First-principles data

When Ta substituting for Si at the Σ5 (310)[001] symmetric tilt grain boundary of fluorite CoSi2 (GB solute coverage = 1.12 atoms nm⁻²) is calculated with DFT-PBEsol (remark: not checked against measurements; a lower structure may exist), the minimum E_seg with respect to an equivalent bulk CoSi2 site (negative if bound) is -1.14 eV.